First-principles data

According to DFT-r2SCAN, a neutral vacant tantalum site (13-fold site) in a sheet of Ta2Se (54-atom supercell) has a thickness t measured between outermost atomic centres of 7.304 Å, an average outward displacement of the defect's nearest neighbors of -0.022 Å and a maximum atomic displacement in the host lattice of 0.122 Å.
At the DFT-PBEsol level, a neutral vacant selenium site (site 4 of 4) in a sheet of WV3Se8 (36-atom supercell) shows a thickness t measured between outermost atomic centres of 3.341 Å, an average outward displacement of the defect's nearest neighbors of 0.321 Å and a maximum atomic displacement in the host lattice of 0.867 Å.
At the HSE06+D3 level, a sheet of CuC2NH2Br (space group P-1, #2) (2 ML) shows a thickness t measured between outermost atomic centres of 9.938 Å and an average spacing between neighboring layers of 5.972 Å.
At the DFT-r2SCAN level, a neutral tantalum-on-molybdenum antisite in a sheet of TaMoSe4 (36-atom supercell) shows a thickness t measured between outermost atomic centres of 3.389 Å, an average outward displacement of the defect's nearest neighbors of 0.030 Å and a maximum atomic displacement in the host lattice of 0.172 Å.
According to DFT-r2SCAN, a neutral vacant sulfur site (next to 2 Mn and 1 Ti) in a sheet of TiMn2S6 (27-atom supercell) has a thickness t measured between outermost atomic centres of 2.917 Å, an average outward displacement of the defect's nearest neighbors of 0.200 Å and a maximum atomic displacement in the host lattice of 0.326 Å.
According to DFT-r2SCAN, a neutral vacant gallium site in a sheet of GaSe (gallium(II) selenide) (36-atom supercell) has a thickness t measured between outermost atomic centres of 4.777 Å, an average outward displacement of the defect's nearest neighbors of -0.604 Å and a maximum atomic displacement in the host lattice of 1.183 Å.
At the DFT-r2SCAN level, a neutral vacant sulfur site (next to 2 Mo and 1 Ta) in a sheet of TaMo2S6 (27-atom supercell) shows a thickness t measured between outermost atomic centres of 3.164 Å, an average outward displacement of the defect's nearest neighbors of 0.137 Å and a maximum atomic displacement in the host lattice of 0.421 Å.
According to rVV10, a sheet of HBiSe2O6 (space group Cmc21, #36) (3 ML) has a thickness t measured between outermost atomic centres of 23.41 Å and an average spacing between neighboring layers of 8.779 Å.
According to DFT-r2SCAN, arsenic substituting for selenium in a sheet of BeSe (beryllium selenide) (12.5% As-doped) has a thickness t measured between outermost atomic centres of 3.205 Å, an average distance from the dopant site to its 4 nearest neighbors of 2.270 Å and a per-atom area change ΔA/A_0 of -1.490 %.
At the DFT-r2SCAN level, a neutral molybdenum-on-rhenium antisite (site 2 of 2) in a sheet of MoReS4 (36-atom supercell) shows a thickness t measured between outermost atomic centres of 3.211 Å, an average outward displacement of the defect's nearest neighbors of 0.031 Å and a maximum atomic displacement in the host lattice of 0.130 Å.
At the DFT-r2SCAN level, a neutral vacant tantalum site (11-fold site) in a sheet of Ta2Te3 (30-atom supercell) shows a thickness t measured between outermost atomic centres of 4.215 Å, an average outward displacement of the defect's nearest neighbors of 0.043 Å and a maximum atomic displacement in the host lattice of 0.352 Å.
According to DFT-r2SCAN, N substituting for S (site 8 of 9) in a sheet of W2Mo3S9Se (5.56% N) has a thickness t measured between outermost atomic centres of 3.584 Å, an average distance from the dopant site to its 3 nearest neighbors of 1.992 Å and a per-atom area change ΔA/A_0 of -0.653 %.
At the DFT-r2SCAN level, a neutral gallium-on-tellurium antisite in a sheet of HgGaTeI (36-atom supercell) shows a thickness t measured between outermost atomic centres of 5.551 Å, an average outward displacement of the defect's nearest neighbors of 0.025 Å and a maximum atomic displacement in the host lattice of 0.087 Å.
At the DFT-r2SCAN level, a neutral titanium-on-zirconium antisite (site 1 of 2) in a sheet of Zr2TiPdTe8 (36-atom supercell) shows a thickness t measured between outermost atomic centres of 3.644 Å, an average outward displacement of the defect's nearest neighbors of -0.097 Å and a maximum atomic displacement in the host lattice of 0.114 Å.
At the DFT-HSE06 level, a neutral S-on-Se antisite in a sheet of SnSSe (24-atom cell) shows a thickness t measured between outermost atomic centres of 3.188 Å, an average outward displacement of the defect's nearest neighbors of -0.010 Å and a maximum atomic displacement in the host lattice of 0.028 Å.
At the DFT-PBEsol level, a neutral Sn-on-Se antisite (next to 2 Ge and 1 Sn) in a sheet of Ge6SnSe8 (30-atom cell) shows a thickness t measured between outermost atomic centres of 3.550 Å, an average outward displacement of the defect's nearest neighbors of 0.192 Å and a maximum atomic displacement in the host lattice of 0.731 Å.